DFT results

Compound	Space group	Case	Method	Remark	Result
the reactant complex of the gas-phase oxidative addition IrCp + SiH2Cl2 → IrH(SiHCl2)Cp	-	triplet	PW6B95-D3(BJ)//ωB97X-D3(BJ)	not checked against measurements; strong spin-orbit coupling is left out	enthalpy minus the summed enthalpies of the isolated reactants, all at 298 K -115.4 kJ/mol
reaction Rh(MeCp)(chd)* → Rh(cyclo[C(CH2)CHCHCHCH])(chd)* + H* on Rh(211)	-	chd: 1,3-cyclohexadiene	RPBE//rev-vdW-DF2	-	activation energy from the adsorbed reactant 0.59 eV; TS energy vs. gas-phase reactant 0.51 eV
reaction Si(CH3)2(OCH(CH2N(CH3)2)(CH3))* → Si(CH3)(OCH(CH2N(CH3)2)(CH3))* + CH3* on Cu(111)	-	-	RPBE//rev-vdW-DF2	-	activation energy from the adsorbed reactant 1.11 eV
beta-Si3N4	P63/m, hexagonal	missing N atom complexed with a P-for-Si substitution, charge +1, spin 1/2, on the N site with 3 Si at a mean 1.74 Å, about C1 symmetry, nucleus: Si with 3 N at 1.73 to 1.75 Å, 2.96 Å from the atom with the most spin	r²SCAN on HSE06 geometries	this charge is never the stable one	local spin population from Voronoi analysis 0.193 electrons
CH3C(C)CH2(a) → CH3C(C)CH(a) + H(a) on the Si-terminated (10-12) face of TaSi2	-	-	harmonic transition-state theory on RPBE//rev-vdW-DF2	the surface itself rearranges	base-10 logarithm of the forward reaction rate constant in s⁻¹ at 200 °C 6.4; base-10 logarithm of the forward reaction rate constant in s⁻¹ at 300 °C 7.5; base-10 logarithm of the forward reaction rate constant in s⁻¹ at 400 °C 8.3
an isolated pair of neutral Sb and Hf atoms	-	lowest electronic state found, classical scattering by the repulsive part of the potential, by centre-of-mass energy	scalar-relativistic ωB97M-V	not checked against measurements	σ_MT(E = 100 eV) 5.65 Å²; σ_MT(E = 300 eV) 3.61 Å²; σ_MT(E = 1000 eV) 2.05 Å²; σ_MT(E = 3000 eV) 1.16 Å²
amorphous oxide with a metal composition of In:Ga:Zn = 1:3:6	-	O atom (bonded to 4 Zn; 3.78 Å from the defect) at interstitial H (charge -1; as H on metal; nearest metals Ga at 1.6 Å, Zn at 1.9 Å, Ga at 2.5 Å, Zn at 3.2 Å and Zn at 3.5 Å)	r²SCAN	not checked against measurements; a learned potential made the glass; usually not the lowest form at this charge; without the cell's charged background, about 0.2 eV higher per unit of positive charge; with the core hole its sign may differ	O 1s XPS binding energy shift (initial-state approximation) referenced to the mean of all O sites in the defect-free film 0.16 eV; initial-state ΔBE(O 1s) vs. the same atom without the defect 0.00 eV
protonolysis reaction TaI5(g) + HCl(g) → TaClI4(g) + HI(g)	-	-	CCSD(T)//ωB97X-D3(BJ)	the same calculation in ωB97M-V missed its lab check on transition metals' reaction enthalpies	enthalpy of reaction at 298 K -8.8 kJ/mol